Calculated properties

orthorhombic La2O7W [#61] was studied in r2SCAN+rVV10, where its crystal density equals 7.29 g cm⁻³, its energy relative to the most stable decomposition products equals 27 meV/atom and its E_coh equals 6.65 eV atom⁻¹.

NaLi4Sc6Cr3O6(CO3)10 [P-3] was studied in r²SCAN, where its crystal density equals 3.15 g cm⁻³, its energy relative to the most stable decomposition products equals 17 meV/atom and its E_coh equals 6.00 eV atom⁻¹.

Within r2SCAN+rVV10, Zn4PF5 [P21] is found to have a crystal density of 4.90 g cm⁻³, an energy relative to the most stable decomposition products of 53 meV/atom and an E_coh of 3.45 eV atom⁻¹.

Within r2SCAN+U, K2Na2Li2Co2O5 [P42/mnm] is found to have a crystal density of 3.11 g cm⁻³.

orthorhombic AsNbSeTi [#26] was studied in GGA-PBEsol, where its crystal density equals 7.11 g cm⁻³, its energy relative to the most stable decomposition products equals 95 meV/atom and its total DOS at the Fermi energy equals 0.50 per eV per atom.

YFeC [P42/mmc] was studied in r²SCAN, where its crystal density equals 5.43 g cm⁻³, its energy relative to the most stable decomposition products equals 29 meV/atom, its E_coh equals 5.75 eV atom⁻¹ and its total DOS at the Fermi energy equals 0.11 per eV per atom.

monoclinic O8Pb3Ru2 [#5] was studied in r²SCAN, where its crystal density equals 8.37 g cm⁻³, its energy relative to the most stable decomposition products equals 76 meV/atom and its E_coh equals 4.52 eV atom⁻¹.

Sr3Nb2CS4 [Cmcm] was studied in r²SCAN, where its crystal density equals 4.20 g cm⁻³, its energy relative to the most stable decomposition products equals 83 meV/atom, its E_coh equals 5.55 eV atom⁻¹ and its total DOS at the Fermi energy equals 0.17 per eV per atom.

triclinic As5LaW2 [#2] was studied in r2SCAN+rVV10, where its crystal density equals 9.30 g cm⁻³, its energy relative to the most stable decomposition products equals 183 meV/atom, its E_coh equals 4.90 eV atom⁻¹ and its total DOS at the Fermi energy equals 0.31 per eV per atom.

Within r2SCAN+U+rVV10, monoclinic CrF7Mo [#5] is found to have a crystal density of 4.22 g cm⁻³ and an energy relative to the most stable decomposition products of 11 meV/atom.

Within r²SCAN, La2Yb2Te5 [Cmcm] is found to have a crystal density of 6.65 g cm⁻³, an energy relative to the most stable decomposition products of 34 meV/atom, an E_coh of 4.41 eV atom⁻¹ and a total DOS at the Fermi energy of 0.54 per eV per atom.

Within r2SCAN+rVV10, orthorhombic O7TiY2 [#36] is found to have a crystal density of 4.61 g cm⁻³, an energy relative to the most stable decomposition products of 204 meV/atom and an E_coh of 6.20 eV atom⁻¹.

monoclinic Ba5C2F2 [#8] was studied in r²SCAN, where its crystal density equals 3.80 g cm⁻³, its E_coh equals 4.41 eV atom⁻¹ and its total DOS at the Fermi energy equals 0.543 per eV per atom.

monoclinic GeS5Sr2Zn [#14] was studied in r²SCAN, where its crystal density equals 3.49 g cm⁻³, its energy relative to the most stable decomposition products equals 76 meV/atom and its E_coh equals 4.05 eV atom⁻¹.

tetragonal GaS2 [#115] was studied in r2SCAN+rVV10, where its crystal density equals 3.27 g cm⁻³, its energy relative to the most stable decomposition products equals 298 meV/atom, its E_coh equals 3.44 eV atom⁻¹ and its total DOS at the Fermi energy equals 0.39 per eV per atom.

orthorhombic LaS6SbTi [#26] was studied in r2SCAN+rVV10, where its crystal density equals 4.14 g cm⁻³, its energy relative to the most stable decomposition products equals 115 meV/atom and its E_coh equals 4.59 eV atom⁻¹.

hexagonal CoNi5 [#189] was studied in r²SCAN, where its crystal density equals 9.25 g cm⁻³, its energy relative to the most stable decomposition products equals 35 meV/atom, its E_coh equals 4.64 eV atom⁻¹ and its total DOS at the Fermi energy equals 1.21 per eV per atom.

monoclinic GeHo4Tc [#11] (no spin) was studied in r²SCAN, where its crystal density equals 9.43 g cm⁻³ and its total DOS at the Fermi energy equals 0.636 per eV per atom.

Within r²SCAN, orthorhombic strontium gallium sulfide (SrGa2S4) [#66] is found to have a crystal density of 3.53 g cm⁻³ and an E_coh of 4.12 eV atom⁻¹.

tetragonal Ba2CrMn2O2P2 [#123] was studied in r²SCAN, where its crystal density equals 5.27 g cm⁻³, its energy relative to the most stable decomposition products equals 19 meV/atom and its E_coh equals 4.63 eV atom⁻¹.

Within r2SCAN+rVV10, orthorhombic AlCrFO4 [#62] is found to have a crystal density of 3.23 g cm⁻³, an energy relative to the most stable decomposition products of -30 meV/atom and an E_coh of 5.37 eV atom⁻¹.

Within r²SCAN, tetragonal Mn2Mo2Ru4SbTiZn2 [#139] is found to have a crystal density of 9.69 g cm⁻³, an E_coh of 4.58 eV atom⁻¹ and a total DOS at the Fermi energy of 0.486 per eV per atom.

monoclinic FeIn2SSe3 [#7] was studied in r2SCAN+rVV10, where its crystal density equals 5.29 g cm⁻³, its energy relative to the most stable decomposition products equals 82 meV/atom, its E_coh equals 3.61 eV atom⁻¹ and its total DOS at the Fermi energy equals 0.10 per eV per atom.

hexagonal CoErGe [#189] was studied in r²SCAN, where its crystal density equals 9.39 g cm⁻³, its energy relative to the most stable decomposition products equals 30 meV/atom and its total DOS at the Fermi energy equals 0.24 per eV per atom.

Within r²SCAN, scheelite zirconium orthogermanate is found to have a crystal density of 6.02 g cm⁻³, an energy relative to the most stable decomposition products of -15 meV/atom and an E_coh of 6.29 eV atom⁻¹.

Within r²SCAN, orthorhombic NbO6SrV [#33] is found to have a crystal density of 4.37 g cm⁻³, an energy relative to the most stable decomposition products of 0 meV/atom and an E_coh of 6.31 eV atom⁻¹.

Within r²SCAN, Ni3Cu3Te [P63/mmc] is found to have a crystal density of 9.10 g cm⁻³, an energy relative to the most stable decomposition products of 238 meV/atom, an E_coh of 3.81 eV atom⁻¹ and a total DOS at the Fermi energy of 0.62 per eV per atom.

Within r2SCAN+rVV10, NbNF2 [Pna21] is found to have a crystal density of 4.12 g cm⁻³, an energy relative to the most stable decomposition products of 78 meV/atom and an E_coh of 5.73 eV atom⁻¹.

Within r2SCAN+rVV10, tetragonal AgAlAs2Cs2 [#84] is found to have a crystal density of 4.74 g cm⁻³, an energy relative to the most stable decomposition products of 36 meV/atom and an E_coh of 3.01 eV atom⁻¹.

Within r²SCAN, tetragonal CuIrTi6 [#123] is found to have a crystal density of 7.11 g cm⁻³, an energy relative to the most stable decomposition products of 98 meV/atom, an E_coh of 5.14 eV atom⁻¹ and a total DOS at the Fermi energy of 0.96 per eV per atom.

In the lab, IrMn3 (L12 (AuCu3 type), Pm-3m) shows a density of 11070 kg/m³. orthorhombic IrMn3 [#63] was studied in r²SCAN, where its crystal density equals 10.56 g cm⁻³, its energy relative to the most stable decomposition products equals 9 meV/atom, its E_coh equals 4.56 eV atom⁻¹ and its total DOS at the Fermi energy equals 0.43 per eV per atom.

GeP2 [Pnma] was studied in r²SCAN, where its crystal density equals 3.29 g cm⁻³ and its E_coh equals 3.57 eV atom⁻¹.